First-principles data

Compound & Functional & Result & expt. \\
\hline
rock-salt calcium telluride & r²SCAN+D3 & bulk modulus 42 GPa & bulk modulus = 42 GPa (rock-salt) \\
farringtonite trimagnesium phosphate & r2SCAN meta-GGA & calculated direct band gap 5.98 eV & - \\